First-principles data

## reaction Al(N(CH3)2)2(Me-amd)* → Al(N(CH3)2)(Me-amd)* + N(CH3)2* on Al/Cu-terminated θ-CuAl2(101), Me-amd: N,N'-dimethylacetamidinate
rev-vdW-DF2 results
remark: this method puts whole depositions too far uphill
reaction energy E_rxn, non-interacting separate adsorbates: -0.37 eV

## (100)-oriented Si0.5Ge0.5 with a bare surface (tilted dimers, p(2×2) superstructure), Hf atom (bonded to 4 Cl, and to 2 Ge of the surface) of intact adsorbed HfCl4, θ = 0.82 nm⁻²
HSE06 ΔSCF on r2SCAN+rVV10 geometries results
remark: its lab check passed, but had no case like this; one random arrangement of the alloy; its calibration, in a metal, may not carry over; less sure, as electrons probably drifted into a level that the hole pulls down; less sure for a transition metal in a compound
Hf 4f7/2 core-level binding energy (CLBE, from the surface's pre-adsorption vacuum level, aligned to one measured peak): 22.11 eV

## transition state of the gas-phase ligand exchange Ni(EtCp)2 + AlCl3 → Ni(EtCp)Cl + Al(EtCp)Cl2, step 1 of 2 along the triplet reaction coordinate
ωB97X-D3(BJ) results
modulus of the imaginary frequency ω‡: 62 1/cm
net Hirshfeld charge on the first reactant moiety: 0.33 e
summed atomic spin populations Σρ_spin of the reactant 1 fragment: 1.97

## monolayer puckered SnSe (free-standing) containing Si_Sn
dielectric-dependent range-separated hybrid r2SCAN results
remark: one charge is never the lowest in HSE06 (negative U); an unsure charge correction; such values missed their lab check
ε(2+/+) − E_v: 0.67 eV
E_c − ε(2+/+): 1.52 eV
position of the +2/+1 defect transition level relative to E_vac: -4.41 eV

## W (space group Pm-3n), Zn on W's site, the lowest of the inequivalent sites
r²SCAN results
remark: not checked against measurements
heat of solution of Zn from bulk zinc: 1.06 eV

## the aqueous oxidation of the Si-H bond of SiH2(CH3)-H (a cluster model of hydrogen-rich SiC or SiCO) by H2O2, 3 further explicit waters, etchant at 1 mol/L, one-step oxidation
PBE0-D3(BJ)/SMD//B3LYP-D4 results
remark: this method missed its lab check
effective activation Gibbs energy at 25 °C (maximum rise above the lowest preceding minimum, reactants included): 132.9 kJ mol⁻¹
log10 of the reaction rate per bond in 1/s from the Eyring equation at 25 °C with 1 M etchant: -10.5

## LaF3 (bulk) (space group P-3c1), etch reaction LaF3(s) + Htfac(g) → LaF2(tfac)(g) + HF(g) (tfac = trifluoroacetylacetonate)
r2SCAN+rVV10 results
overall reaction energy per removed atom: 4.15 eV

## gallium(III) nitride, Mn–S complex (Mn_Ga–S_N), spin-polarized, total moment 4 μB at charge state +1 and 5 μB at charge state 0, not the lowest-energy structure but a metastable one at charge state +1
HSE results
remark: such energies were too low in their lab check
E_em for electron capture at q = +1 (vertical, if radiative): 1.30 eV
E_abs for electron photoemission to the conduction band from q = 0 (vertical): 2.70 eV
vertical PL energy, valence band hole captured by the defect at q = 0: 0.51 eV
E_abs for hole photoemission to the valence band from q = +1 (vertical): 1.91 eV

## carbon (space group Fd-3m, #227), substitutional Se dopant, defect charge +1, spin magnetic moment 1 μ_B
r²SCAN results
on-site force constant of Se along the softest direction: 36.0 eV/Å²
Se self-force constant in the principal direction of intermediate stiffness: 45.7 eV/Å²
largest eigenvalue of the on-site force-constant matrix of Se: 49.9 eV/Å²

## adsorbed HBr on the Al-terminated ZrAl3(110) slab in the D0₂₃ structure
detailed balance with unit sticking on rev-vdW-DF2 results
remark: this method missed its lab check on binding energies
log10 of the desorption rate constant in s⁻¹ at 200 °C: 11.3
log10 of the desorption rate constant in s⁻¹ at 300 °C: 11.7
log10 of the desorption rate constant in s⁻¹ at 400 °C: 12.0

## bare θ-TaN(0001), ending in Ta, ordered monolayer of the amine C6H7N (R-NH2 → RNH2*, R = phenyl), 3.36 molecules per nm², 1 per cell
BEEF-vdW on rev-vdW-DF2 geometries results
remark: not checked against measurements
bare-substrate work function: 5.25 eV

## Ni (space group Fm-3m), (701) surface, unreconstructed, vicinal to (100)
LDA on rescaled PBEsol geometries results
remark: not checked against measurements
surface formation energy: 2.99 J m-2
observed: Ni (Fm-3m): mean surface energy 2.28 J/m² (crystal-vapor)

## Ir(MeCp)(cod) adsorbed on Ir(211) precovered with 1.1 (MeCp) per nm², 1.82 nm² cell, cod: 1,5-cyclooctadiene
optB88-vdW//rev-vdW-DF2 results
remark: the same calculation in rev-vdW-DF2 missed its lab check on clean surfaces; an adsorbate's ring lies on the surface, and has nearly left its metal; it binds differently on the clean surface
adsorption energy difference from the bare surface (positive if weaker): 0.55 eV

## beta-gallia, C-for-O substitution, charge -1, spin 1/2, on the O site with 3 Ga at a mean 1.87 Å, about Cs symmetry, nucleus: O with 3 Ga at 1.87 to 1.94 Å, 3.06 Å from the atom with the most spin, mean of 2 alike
DD-PBE0 on HSE06 geometries results
Fermi contact hyperfine coupling a_iso of ¹⁷O: -7.17 MHz
anisotropic ¹⁷O hyperfine coupling constant b (A∥ = a + 2b): -2.25 MHz
¹⁷O quadrupolar coupling constant C_Q: 4.96 MHz
integrated spin magnetization in the atom's Voronoi volume: 0.012 electrons

## gaseous SiCl2Br, name: bromodichlorosilyl radical
binary-encounter-Bethe (BEB) theory on G0W0 levels//ωB97X-D3(BJ) results
remark: not checked against measurements
ionization rate constant K_iz for Maxwellian electrons at T_e = 2 eV: 3.4e-16 m³/s
ionization rate constant K_iz for Maxwellian electrons at T_e = 3 eV: 3e-15 m³/s
ionization rate constant K_iz for Maxwellian electrons at T_e = 5 eV: 2e-14 m³/s
ionization rate constant K_iz for Maxwellian electrons at T_e = 10 eV: 1e-13 m³/s

## a-In–Ga–Zn–O with cation ratio In:Ga:Zn = 1:4:1, Ga atom (bonded to 4 O; 2.41 Å from the defect) at interstitial H (charge -1; as a hydroxyl; nearest metals Ga at 2.4 Å, In at 2.4 Å, Ga at 2.5 Å, Zn at 2.6 Å and Ga at 2.7 Å)
LAK on r2SCAN geometries results
remark: such values missed their lab check; a learned potential made the glass; metals trap two of the electrons, and in HSE06 such forms are almost never as stable as charge +1
⁷¹Ga quadrupolar coupling constant C_Q: -16.0 MHz

## a-GaZnO (Ga:Zn = 1:2), Zn atom (bonded to 4 O; 3.91 Å from the defect) at an O vacancy (charge 0; the missing O was bonded to 1 Ga and 3 Zn; nearest metals Zn at 1.4 Å, Ga at 1.7 Å, Zn at 1.9 Å, Zn at 2.4 Å and Zn at 3.4 Å)
r²SCAN results
remark: not checked against measurements; a learned potential made the glass; with the core hole its sign may differ
ΔE_B(Zn 1s, initial state) with respect to the pristine-film Zn average: 0.16 eV
initial-state zinc 1s core-electron binding energy minus that of the same atom without the defect: 0.07 eV

## commensurately strained Al0.25Ga0.75N on (0001) GaN, N atom (bonded to 1 Al at 1.90 Å and 3 Ga at 1.94 to 1.98 Å; 3.2 Å from the defect's centre; 6.0 Å into the Al0.25Ga0.75N from the interface at the Ga face (0001) of GaN) at an N vacancy (charge +1; 6.1 Å into the Al0.25Ga0.75N from the interface at the Ga face (0001) of GaN) in a stack
HSE results
remark: one small model of the interface; the alloy is an ordered stand-in
ground-state intrinsic atomic orbital (IAO) charge on the nitrogen atom: -0.90 e

## a single Sn adatom on bare α-Al2O3(0001)
transition-state theory on HSE06//r2SCAN+rVV10 with r2SCAN+rVV10's prefactor results
remark: the same calculation in r2SCAN+rVV10 missed its lab check on barriers
hop frequency per pathway in the easiest direction at 25 °C: 8.6e+06 s⁻¹
hop frequency per pathway in the easiest direction at 100 °C: 9.6e+07 s⁻¹
hop frequency per pathway in the easiest direction at 250 °C: 1.5e+09 s⁻¹
hop frequency per pathway in the easiest direction at 400 °C: 6.8e+09 s⁻¹

## aqueous oxidation of the Si-Si bond of SiH(NH2)2-SiH3 (a cluster model of silicon-rich nitride) by H2O2, 1 M etchant, +3 explicit H2O, multi-step oxidation
ωB97M-V/SMD//B3LYP-D4 results
remark: this method missed its lab check; no saddle was found, so a constrained structure stands in for it
relative Gibbs energy of TS1 (Si-O formation, 25 °C, separated reactants taken as zero): 59.6 kJ mol⁻¹

## reaction MoCp2Cl2* → MoCpCl2* + (Cp)* on Mo(110) precovered with 14.3 Al per nm², 1.75 nm² surface supercell
harmonic transition-state theory on r2SCAN+rVV10//rev-vdW-DF2 results
remark: the same calculation in rev-vdW-DF2 missed its lab check on clean surfaces' barriers; only an estimate, as no saddle converged; may be too fast, as any rise to the separated fragments isn't counted
log10 of the forward rate constant in s⁻¹ at 200 °C: 4.2
log10 of the forward rate constant in s⁻¹ at 300 °C: 5.7
log10 of the forward rate constant in s⁻¹ at 400 °C: 6.7
common logarithm of the reaction probability per molecule striking the surface from the gas at 300 °C: 0.0

## monoclinic hafnium dioxide, Ti–N complex (Ti_Hf–N_i), spin-polarized, total moment 0 μB at charge state +3 and 1 μB at charge state +2, not the lowest-energy structure but a metastable one at charge state +2
r²SCAN results
remark: it has rearranged away from the named sites; such energies were too low in their lab check
E_em for electron capture at q = +3 (vertical, if radiative): 0.92 eV
E_abs for electron photoemission to the conduction band from q = +2 (vertical): 2.79 eV

## amorphous In-Ga oxide (In:Ga = 1:5), In atom (bonded to 5 O; 3.59 Å from the defect) at an O vacancy (charge +2; the missing O was bonded to 2 In and 2 Ga; nearest metals Ga at 1.7 Å, Ga at 2.2 Å, In at 2.5 Å, In at 2.9 Å and Ga at 3.1 Å)
LAK on r2SCAN geometries results
remark: such values missed their lab check, which had only other elements; a learned potential made the glass; includes a lasting rearrangement of the glass
¹¹⁵In nuclear quadrupole coupling constant (C_Q): 210 MHz

## MoSi2 (space group I4/mmm), H migration by the interstitial mechanism, no tunneling, in the slowest direction, along [001]
r2SCAN + harmonic transition-state theory results
remark: not checked against measurements
log₁₀ D (D in m²/s) at 100 °C: -15.7
log₁₀ D (D in m²/s) at 400 °C: -11.1
log₁₀ D (D in m²/s) at 800 °C: -8.9
diffusion activation energy Q (from the slope of the Arrhenius plot at 400 °C): 0.78 eV
log10 of the diffusion pre-exponential factor D_0 (m²/s) at 400 °C: -5.3

## gallium(III) arsenide, O–Te complex (O_As–Te_As), charge +1, spin 1/2, about C1 symmetry, nucleus: Ga with 4 As at 2.45 Å, 4.05 Å from the atom with the most spin, the lower in isotropic coupling's size of 2 such
HSE results
remark: this charge is never the stable one; the isotropic part lacks core polarization
A_iso(⁶⁹Ga): 121 MHz
Ga-69 dipolar hyperfine constant A_dip (A∥ = A_iso + 2A_dip): 5.46 MHz

## hydroxylated (0001) surface of wurtzite ZnO with 5.6 bridging OH groups per nm², C atom (bonded to O and 2 C) of intact adsorbed hexafluoroacetylacetone (enol), θ = 0.92 nm⁻²
r2SCAN+rVV10 results
remark: the slab has an unscreened polarization field; a bond of the surface opens
C–O bond length: 1.32 Å
shortest C-C bond distance: 1.35 Å
largest bonded C–C distance: 1.52 Å
vertical distance above the highest heavy atom of the adsorbate-free surface: 1.4 Å

## OH/H-terminated AlN(10-10) (one OH on each surface Al, one H on each surface N), those unreacted O-H bonds that were held in place (2 per cell) around the step O-H* + HfCl4 → O-HfCl3* + HCl, 0.9 nm² supercell
finite-field PBEsol results
remark: not checked against measurements; each bond is taken as a local mode
integrated molar absorption coefficient summed over their IR stretching bands (before the step, field normal to the surface): 21 km/mol

## interstitial Ni in amorphous SrTiO3, net charge 0, mean of per-cell minimum-energy sites
HSE06 on r2SCAN geometries results
remark: not checked against measurements; a learned potential made the glass
insertion energy relative to an isolated Ni atom: -1.82 eV

## first intermediate in the aqueous cleavage of the Zn-O bond of Zn(OH)(H2O)2-OZn(OH)(H2O)2 (a cluster model of an oxide of In, Ga, Zn or Sn, such as IGZO or ITO) by HF2⁻, 3 further explicit waters, etchant at 1 mol/L, a path on which the metal first binds the new group; at this point: with the bond whole and a new group other than water on the metal
B3LYP-D4/C-PCM results
Zn(central)–O(leaving) bond length: 1.978 Å
new Zn–F bond length: 1.951 Å
entering group–reaction centre–leaving group bond angle: 105 degrees

## c-BN:C (F-43m) with C_B on 3.12% of B sites, 2.7×10²¹ cm⁻³, periodically repeated neutral impurity with 3m point symmetry, at the pure host's r2SCAN lattice constants
r²SCAN results
remark: not checked against measurements
average bond length around C: 1.606 Å
smallest first-neighbour distance around carbon: 1.459 Å
maximum nearest-neighbor (NN) distance d_max of C: 2.047 Å
displacement of the C atom from its ideal lattice site: 0.31 Å
net magnetisation per impurity atom: 1 μB
mean bond distance between the atom to be replaced and its first neighbours in the perfect host crystal: 1.563 Å

## uncovered (111) face of aluminum, F atom (in F4Mo; bonded to Mo) of reacted MoF6 (split into F4Mo (on Al) and 2 × F (on Al)), θ = 0.91 nm⁻²
RPBE ΔSCF on r2SCAN+rVV10 geometries results
remark: its lab check passed, but had no case like this; other products may be lower
binding energy of the F 1s photoemission line (zero at the Fermi level, calibrated using one measured line): 683.74 eV

## a-InGaO (In:Ga = 3:1), Ga atom (bonded to 4 O; 3.21 Å from the defect) at interstitial H (charge -1; as a hydroxyl; nearest metals Ga at 2.7 Å, Ga at 2.7 Å, In at 2.8 Å, In at 2.8 Å and Ga at 3.2 Å)
r²SCAN results
remark: not checked against measurements; a learned potential made the glass; metals trap two of the electrons, and in HSE06 such forms are almost never as stable as charge +1; includes a lasting rearrangement of the glass; without the cell's charged background, about 0.2 eV higher per unit of positive charge; with the core hole its sign may differ
ΔE_B(Ga 1s, initial state) with respect to the pristine-film Ga average: -0.04 eV
initial-state gallium 1s core-electron binding energy minus that of the same atom without the defect: -0.01 eV